Calculated properties

Cu$_5$(SeO$_3$)$_4$Cl$_2$ (P2$_1$/c) was studied in r2SCAN meta-GGA, where its formation energy relative to the convex hull equals 0.0 meV atom⁻¹, its E$_{coh}$ per atom equals 3.67 eV atom⁻¹ and its density equals 4.33 g/cm3.

Within r2SCAN+U+rVV10, LiWBr$_6$ (C2/m) is found to have a valence-band density-of-states effective mass of 7.3 m₀, a valence band effective density of states N$_v$ at 300 K of 5e+20 cm^-3 and an energy separation to the next valence band of the same spin of 0.06 eV.

Within r2SCAN meta-GGA, Y$_2$Pd$_3$Si$_2$ (C2/m) is found to have an absorption cross section per unit volume of a small sphere in water from 400 to 700 nm of 17 μm²/μm³ and an absorption cross section per unit volume of a small sphere in water from 700 to 1350 nm of 6.4 μm²/μm³.

Within r2SCAN meta-GGA, MnIrZn$_2$ (I4/mmm) is found to have an absorption cross section per unit volume of a small sphere in water from 400 to 700 nm of 13 μm²/μm³ and an absorption cross section per unit volume of a small sphere in water from 700 to 1350 nm of 7.9 μm²/μm³.

TaPd8Al2 (C2/m) was studied in r2SCAN meta-GGA, where its average Bader volume per Ta atom equals 13.0 Å3, its average Bader volume per Pd atom equals 17.2 Å3 and its average Bader volume per Al atom equals 6.2 Å3.

Within r2SCAN meta-GGA, PuH$_2$ (plutonium dihydride) (Fm$\bar{3}$m) is found to have a PDOS(E$_F$) of plutonium 6d orbitals per eV per atom of Pu of 0.025, a PDOS(E$_F$) of plutonium 5f orbitals per eV per atom of Pu of 0.023 and a PDOS(E$_F$) of hydrogen 1s orbitals per eV per atom of H of 0.00.

Cs$_3$NdMo$_3$O$_{12}$ (Pnma) was studied in r2SCAN meta-GGA, where its formation energy per atom equals -2.50 eV atom⁻¹.

ScMo3B4 (Amm2) was studied in r2SCAN meta-GGA, where its width of the hyperbolic frequency range equals 0.00 eV and its average imaginary part of the interband relative permittivity (800–2500 nm) equals 44.

CaAu6Zn (P4/mmm) was studied in r2SCAN meta-GGA, where its formation energy per atom equals -0.34 eV atom⁻¹.

Within r2SCAN meta-GGA, Ta2MoFe (Fm-3m) is found to have a log-log slope of magnetic moment versus volume of 4.44 and a bulk modulus B of 220 GPa.

Ba$_2$ScP$_2$ (Ibam) was studied in r2SCAN+rVV10, where its average Bader volume per Ba atom equals 30.3 Å3, its average Bader volume per Sc atom equals 12.0 Å3 and its average Bader volume per P atom equals 38.9 Å3.

Within r2SCAN+rVV10, Y$_6$ZnTe$_3$S$_2$ (C2/m) is found to have a single-crystal elastic constant C11 of 125 GPa, a single-crystal elastic constant C12 of 35.6 GPa, a single-crystal elastic constant C13 of 51.5 GPa, a single-crystal elastic constant C22 of 124 GPa, a single-crystal elastic constant C23 of 50.8 GPa and a single-crystal elastic constant C33 of 116 GPa.

CH7F5N4Zr (Pnma) was studied in r2SCAN+rVV10 shifted to the HSE06 gap, where its static refractive index n(0) equals 1.54, its ε$_{inf}$ equals 2.37, its index of refraction at 589 nm equals 1.55, its optical anisotropy Δn in the long-wavelength limit equals 0.084, its birefringence at a wavelength of 589 nm equals 0.089 and its Abbe number V$_d$ equals 62.

MnCo2NiN (P4/mmm) was studied in r2SCAN meta-GGA, where its principal component of the electric field gradient at the nitrogen site equals 0.01 ×10²¹ V/m².

Within r2SCAN+rVV10, CsGeI$_2$Br (Cm) is found to have an effective mass of electrons at an angle of 5° to the crystallographic a axis of 0.12 m₀, an electron effective mass along b of 0.22 m₀ and a m$_e$* (5° from c*) of 0.95 m₀.

AgNbO$_3$ (silver niobium oxide) (R$\bar{3}$) was studied in r2SCAN meta-GGA, where its electron band mass equals 2.00 m₀.